{"compound": "triclinic YRuAl₁₁", "space_group": "P-1, no. 2", "system": "neutral N interstitial defect (Nᵢ), simulation box of 26 atoms", "method": "GGA-PBEsol", "electronic DOS in a window of about ±0.4 eV centered on the Fermi energy [states/eV per atom]": 0.379}